Computed values

Pt4In in Imma was studied in DFT (PBEsol), where its lowest optical phonon at the zone centre (negative if imaginary) equals 26.66 cm⁻¹.